GGA-PBEsol predicts that LiAu2F6 (P321) (on the lattice of LiCu2F6) has a calculated E_gap of 0.00 eV.
HSE06+D3 predicts that SnH3Cl (Cmc21) has an average volume per atom of 19.0 Å³/atom.
PET-OMat-S (machine-learned potential) gives Nb3 Si2 Sn2 V1 (P-6m2) (remark: without LO-TO splitting) a highest-frequency Γ mode without LO–TO splitting of 429 cm^-1.
HSE12 gives Li5 Mg1 (P-62m) a calculated E_gap of 0.00 eV.